Computed values

[r2SCAN+rVV10] monoclinic CeNp₂Se₆Tl₂ (C2/m): magnetization = 0.26 T
[r2SCAN meta-GGA] tetragonal Al₂Co₂FeIr₂Ti (P4̄m2): magnetization = 0.67 T, spin polarization at the Fermi level = 100 %
[r2SCAN meta-GGA] monoclinic F₈K₂P (C2/m): magnetization = 0.066 T
[r2SCAN+rVV10] monoclinic NiPd₂Sr₈ (C2/m): magnetization = 0.010 T, spin polarization at the Fermi level = 2 %
[r2SCAN+U] TlMnMoO6 (P312): magnetization = 0.34 T, spin polarization at the Fermi level = -5 %
[r2SCAN+U] tetragonal Cr₃O₈Sr₂Y (P4/mmm): magnetization = 0.23 T, spin polarization at the Fermi level = -61 %
[r2SCAN meta-GGA] rhombohedral Pd₂PtSr₄ (R3̄m): magnetization = 0.015 T, spin polarization at the Fermi level = 9 %
[r2SCAN+rVV10] cubic AlTe₄V₂ (Fd3̄m): magnetization = 0.31 T, spin polarization at the Fermi level = 100 %
[r2SCAN meta-GGA] triclinic IrNa₆O₈ (P1̄): magnetization = 0.064 T, spin polarization at the Fermi level = 100 %
[r2SCAN meta-GGA] tetragonal FeNi₅Zn₄ (P4/mmm): magnetization = 0.41 T, spin polarization at the Fermi level = -15 %
[r2SCAN meta-GGA] Ni2RhSn (C2/m): magnetization = 0.20 T, spin polarization at the Fermi level = -52 %
[r2SCAN meta-GGA] tetragonal CrFe₂NPt (P4/mmm): magnetization = 0.62 T, spin polarization at the Fermi level = -60 %
[r2SCAN+rVV10] monoclinic CeNa₂Te₄Th (P2/m): magnetization = 0.064 T, spin polarization at the Fermi level = 51 %
[r2SCAN+rVV10] tetragonal Br₄Gd₄Re (P4/ncc): magnetization = 1.28 T
[r2SCAN meta-GGA] trigonal IKO₆Rh (P312): magnetization = 0.084 T
[r2SCAN meta-GGA] NiMnN2 (I-42d): magnetization = 0.28 T, spin polarization at the Fermi level = 95 %
[r2SCAN meta-GGA] monoclinic Na₃Pu₂S₆Sn (C2/m): magnetization = 0.37 T, spin polarization at the Fermi level = 100 %
[r2SCAN meta-GGA] trigonal BiO₆RhSb (P3̄1c): magnetization = 0.094 T, spin polarization at the Fermi level = -78 %
[r2SCAN meta-GGA] CePd2Ge (Pnma): magnetization = 0.16 T, spin polarization at the Fermi level = 37 %
[r2SCAN+U] monoclinic F₅Mn₃O (C2/m): magnetization = 1.47 T, spin polarization at the Fermi level = 100 %
[r2SCAN meta-GGA] hexagonal IrSn₂Y₆ (P6̄2m): magnetization = 0.082 T, spin polarization at the Fermi level = 78 %
[r2SCAN meta-GGA] NpZn3As3 (R-3): magnetization = 0.30 T
[r2SCAN meta-GGA] orthorhombic Fe₅NiPt₄ (Pmmm): magnetization = 1.56 T, spin polarization at the Fermi level = -59 %
[r2SCAN+rVV10] C16H14Ag2CuN6 (C2/c): magnetization = 0.026 T